| crystal | case | functional | remark | standard Gibbs energy change at 25 °C [kJ/mol] |
|---|---|---|---|---|
| the aqueous conversion of [Ge(C6H4O2)(OH)2(H2O)] (trigonal bipyramidal, singlet, ligand bound by 2 phenolic O) to [Ge(C6H4O2)(OH)2] (tetrahedral, singlet, ligand bound by 2 phenolic O) | balanced by liquid water; ligand, in any protonation state: catecholate | LC-ωPBE-D3(BJ)/SMD//B3LYP-D4 with no outer waters | not checked against measurements | 4.0 |
| aqueous conversion of [Ge(C2H4NO2)(OH)3(H2O)] (distorted octahedral, singlet, ligand bound by 1 amine N and 1 carboxyl O) to [Ge(C2H5NO2)(OH)4] (trigonal bipyramidal, singlet, ligand bound by 1 carboxyl O, protonated at amine N) | balanced by liquid water; ligand, in any protonation state: glycinate | PBE0-D3(BJ)/SMD//B3LYP-D4 with no outer waters | not checked against measurements | 1.4 |
| aqueous conversion of [AlF2(OH)(H2O)3] (octahedral, singlet) to [AlF2(OH)(H2O)] (tetrahedral, singlet) | balanced by liquid water | PBE0-D3(BJ)/SMD//B3LYP-D4 with no outer waters | not checked against measurements | -15.0 |
| the aqueous conversion of [Hf(NH2O)(OH)3(H2O)2] (distorted pentagonal bipyramidal, singlet, ligand bound by 1 O on N and 1 amine N) to [Hf(NH2O)(OH)3(H2O)] (trigonal prismatic, singlet, ligand bound by 1 O on N and 1 amine N) | balanced by liquid water; ligand, in any protonation state: hydroxylamine | LC-ωPBE-D3(BJ)/SMD//B3LYP-D4 with no outer waters | not checked against measurements | 4.5 |
| aqueous conversion of [TeCl3(OH)(H2O)] (distorted square pyramidal, singlet) to [TeCl3(OH)] (seesaw, singlet) | balanced by liquid water | ωB97M-V/SMD//B3LYP-D4 with no outer waters | not checked against measurements | 6.4 |
| aqueous conversion of [Hf(C2H4NO2)2(OH)2(H2O)] (pentagonal bipyramidal, singlet, ligand bound by 2 amine N and 2 carboxyl O) to [Hf(C2H4NO2)(C2H5NO2)(OH)3] (octahedral, singlet, ligand bound by 1 amine N and 2 carboxyl O, protonated at amine N) | balanced by liquid water; ligand, in any protonation state: glycinate | ωB97M-V/SMD//B3LYP-D4 with no outer waters | not checked against measurements | 2.0 |
| aqueous conversion of [Hf(C6H4O2)(OH)4]²⁻ (octahedral, singlet, ligand bound by 2 phenolic O) to [Hf(C6H4O2)(OH)4(H2O)]²⁻ (pentagonal bipyramidal, singlet, ligand bound by 2 phenolic O) | balanced by liquid water; ligand, in any protonation state: catecholate | r2SCAN-D4/SMD//B3LYP-D4 with no outer waters | not checked against measurements | 27.1 |
| aqueous conversion of [Cu(C2H3O2)(OH)(H2O)3] (square pyramidal, doublet, ligand bound by 1 carboxyl O) to [Cu(C2H3O2)(OH)(H2O)2] (square pyramidal, doublet, ligand bound by 2 carboxyl O) | balanced by liquid water; ligand, in any protonation state: acetate | PBE0-D3(BJ)/SMD//B3LYP-D4 with no outer waters | not checked against measurements | 2.6 |
| reaction [Zr(OH)<sub>4</sub>(H<sub>2</sub>O)<sub>2</sub>] (distorted octahedral, S = 0) → [Zr(OH)<sub>4</sub>(H<sub>2</sub>O)] (trigonal bipyramidal, S = 0) in water | balanced by liquid water | r2SCAN-D4/SMD//B3LYP-D4 with no outer waters | not checked against measurements | 7.3 |
| aqueous conversion of [Zn(C2H7NO)(H2O)4]²⁺ (octahedral, singlet, ligand bound by 1 alcohol OH and 1 amine N, protonated at coordinated alcohol O) to [Zn(C2H7NO)(H2O)3]²⁺ (trigonal bipyramidal, singlet, ligand bound by 1 alcohol OH and 1 amine N, protonated at coordinated alcohol O) | balanced by liquid water; ligand, in any protonation state: ethanolamine | LC-ωPBE-D3(BJ)/SMD//B3LYP-D4 with no outer waters | not checked against measurements | 3.5 |
| aqueous conversion of [Ti(H3SiO4)(OH)5]²⁻ (octahedral, singlet, ligand bound by 1 O, protonated at O ×3) to [TiO(H2SiO4)(OH)2]²⁻ (tetrahedral, singlet, ligand bound by 1 O, protonated at O ×2) | balanced by liquid water; ligand, in any protonation state: silicate | PBE0-D3(BJ)/SMD//B3LYP-D4 with no outer waters | not checked against measurements | -15.8 |
| aqueous conversion of [RuF(OH)3(H2O)2]⁻ (octahedral, doublet) to [RuF(OH)3]⁻ (square planar, quartet) | balanced by liquid water | ωB97M-V/SMD//B3LYP-D4 with no outer waters | not checked against measurements | 1.6 |
| aqueous conversion of [Ce(C3H2O4)(OH)(H2O)6] (dodecahedral, doublet, ligand bound by 1 carboxyl O) to [Ce(C3H2O4)(OH)(H2O)3] (octahedral, doublet, ligand bound by 2 carboxyl O) | balanced by liquid water; ligand, in any protonation state: malonate | ωB97M-V/SMD//B3LYP-D4 with no outer waters | not checked against measurements | -12.2 |
| the aqueous conversion of [Bi(C2H8N2)(H2O)5]³⁺ (distorted pentagonal bipyramidal, singlet, ligand bound by 2 amine N) to [Bi(C2H8N2)(H2O)4]³⁺ (octahedral, singlet, ligand bound by 2 amine N) | balanced by liquid water; ligand, in any protonation state: ethylenediamine | LC-ωPBE-D3(BJ)/SMD//B3LYP-D4 with no outer waters | not checked against measurements | 1.4 |
| aqueous conversion of [Ru(N2H4)(H2O)5]³⁺ (octahedral, doublet, ligand bound by 1 amine N) to [Ru(N2H5)(OH)(H2O)4]³⁺ (octahedral, doublet, ligand bound by 1 amine N, protonated at amine N) | balanced by liquid water; ligand, in any protonation state: hydrazine | PBE0-D3(BJ)/SMD//B3LYP-D4 with no outer waters | not checked against measurements | -9.7 |
| aqueous conversion of [Ce(C2H3O2)(OH)(H2O)5]⁺ (dodecahedral, doublet, ligand bound by 2 carboxyl O) to [Ce(C2H3O2)(OH)(H2O)6]⁺ (capped square antiprismatic, doublet, ligand bound by 2 carboxyl O) | balanced by liquid water; ligand, in any protonation state: acetate | ωB97M-V/SMD//B3LYP-D4 with 12 explicit outer waters and a learned potential's vibrations | not checked against measurements; unsure by about 10 kJ/mol | 1.0 |
| aqueous conversion of [Ce(NH3)(OH)(H2O)7]³⁺ (capped square antiprismatic, singlet) to [Ce(NH3)(OH)(H2O)6]³⁺ (square antiprismatic, singlet) | balanced by liquid water | PBE0-D3(BJ)/SMD//B3LYP-D4 with no outer waters | not checked against measurements | -15.6 |
| aqueous conversion of [Mn(C3H2O4)(H2O)4] (octahedral, sextet, ligand bound by 2 carboxyl O) to [Mn(C3H2O4)(H2O)3] (trigonal bipyramidal, sextet, ligand bound by 2 carboxyl O) | balanced by liquid water; ligand, in any protonation state: malonate | ωB97M-V/SMD//B3LYP-D4 with no outer waters | not checked against measurements | 8.7 |
| aqueous conversion of [Ca(C2O4)(H2O)6] (dodecahedral, singlet, ligand bound by 2 carboxyl O) to [Ca(C2O4)(H2O)4] (octahedral, singlet, ligand bound by 2 carboxyl O) | balanced by liquid water; ligand, in any protonation state: oxalate | ωB97M-V/SMD//B3LYP-D4 with no outer waters | not checked against measurements | 1.6 |
| the aqueous conversion of [MnCl2(H2O)4] (octahedral, sextet) to [MnCl2(H2O)3] (trigonal bipyramidal, sextet) | balanced by liquid water | r2SCAN-D4/SMD//B3LYP-D4 with no outer waters | not checked against measurements | -0.4 |
| aqueous conversion of [FeCl3(H2O)3] (distorted octahedral, sextet) to [FeCl3(H2O)2] (trigonal bipyramidal, sextet) | balanced by liquid water | LC-ωPBE-D3(BJ)/SMD//B3LYP-D4 with no outer waters | not checked against measurements | 2.7 |
| aqueous conversion of [Pb(C3H4N2)(H2O)4]²⁺ (roughly square pyramidal, singlet, ligand bound by 1 ring N, protonated at ring N) to [Pb(C3H4N2)(H2O)2]²⁺ (trigonal pyramidal, singlet, ligand bound by 1 ring N, protonated at ring N) | balanced by liquid water; ligand, in any protonation state: pyrazole | LC-ωPBE-D3(BJ)/SMD//B3LYP-D4 with no outer waters | not checked against measurements | -7.9 |
| aqueous conversion of [Cr(HO2)3(H2O)3] (octahedral, quartet, ligand bound by 3 O, protonated at O ×3) to [Cr(HO2)3(H2O)2] (octahedral, quartet, ligand bound by 3 O and 1 OH, protonated at O ×2 and coordinated O) | balanced by liquid water; ligand, in any protonation state: peroxide | ωB97M-V/SMD//B3LYP-D4 with no outer waters | not checked against measurements | 17.6 |
| aqueous conversion of [Zn(NO2)(H2O)4]⁺ (distorted octahedral, singlet, ligand bound by 2 O) to [Zn(NO2)(H2O)5]⁺ (octahedral, singlet, ligand bound by 1 N) | balanced by liquid water; ligand, in any protonation state: nitrite | ωB97M-V/SMD//B3LYP-D4 with no outer waters | not checked against measurements | 17.2 |
| the aqueous conversion of [GaF3(OH)(H2O)2]⁻ (octahedral, singlet) to [GaF3(OH)(H2O)]⁻ (trigonal bipyramidal, singlet) | balanced by liquid water | ωB97M-V/SMD//B3LYP-D4 with no outer waters | not checked against measurements | -22.3 |
| change from six-coordinate octahedral [TiCl(OH)<sub>4</sub>(H<sub>2</sub>O)]⁻ to five-coordinate trigonal bipyramidal [TiCl(OH)<sub>4</sub>]⁻ in water (both spin singlets) | balanced by liquid water | ωB97M-V/SMD//B3LYP-D4 with 12 explicit outer waters and a learned potential's vibrations | not checked against measurements; unsure by about 10 kJ/mol | 23.0 |
| aqueous conversion of [ZrF3(OH)(H2O)4] (dodecahedral, singlet) to [ZrF3(OH)(H2O)3] (capped octahedral, singlet) | balanced by liquid water | LC-ωPBE-D3(BJ)/SMD//B3LYP-D4 with no outer waters | not checked against measurements | -4.1 |
| the aqueous conversion of [Co(C2H4NO2)(H2O)4]²⁺ (octahedral, singlet, ligand bound by 1 amine N and 1 carboxyl O) to [Co(C2H4NO2)(H2O)5]²⁺ (octahedral, quintet, ligand bound by 1 carboxyl O) | balanced by liquid water; ligand, in any protonation state: glycinate | r2SCAN-D4/SMD//B3LYP-D4 with no outer waters | not checked against measurements | 80.8 |
| aqueous conversion of [Y(C2H5O7P2)(OH)(H2O)6]⁻ (square antiprismatic, singlet, ligand bound by 1 phosphoryl O, protonated at alcohol O and phosphoryl O) to [Y(C2H5O7P2)(OH)(H2O)5]⁻ (square antiprismatic, singlet, ligand bound by 2 phosphoryl O, protonated at alcohol O and phosphoryl O) | balanced by liquid water; ligand, in any protonation state: 1-hydroxyethane-1,1-diphosphonate | ωB97M-V/SMD//B3LYP-D4 with 12 explicit outer waters and a learned potential's vibrations | not checked against measurements; unsure by about 10 kJ/mol | 27.0 |
| the aqueous conversion of [Ba(C5H7O2)(H2O)7]⁺ (distorted tricapped trigonal prismatic, singlet, ligand bound by 2 carbonyl O) to [Ba(C5H7O2)(H2O)5]⁺ (capped octahedral, singlet, ligand bound by 2 carbonyl O) | balanced by liquid water; ligand, in any protonation state: acetylacetonate | PBE0-D3(BJ)/SMD//B3LYP-D4 with no outer waters | not checked against measurements | -5.1 |
| the aqueous conversion of [Fe(NH3)3(OH)(H2O)2]⁺ (octahedral, quintet) to [Fe(NH3)3(OH)(H2O)]⁺ (trigonal bipyramidal, quintet) | balanced by liquid water | ωB97M-V/SMD//B3LYP-D4 with 12 explicit outer waters and a learned potential's vibrations | not checked against measurements; unsure by about 10 kJ/mol | 9.0 |
| aqueous conversion of [Ti(NH3)(OH)4] (trigonal bipyramidal, singlet) to [Ti(NH3)(OH)4(H2O)] (octahedral, singlet) | balanced by liquid water | r2SCAN-D4/SMD//B3LYP-D4 with no outer waters | not checked against measurements | 8.1 |